DFT results

## Al5P3As2 [C2]
DFT-PBEsol results
longitudinal sound speed in the polycrystalline material: 6.875 km/s
transverse wave speed c$_T$ in a polycrystalline solid: 3.833 km/s
θ$_D$ from the mean sound velocity: 457.3 K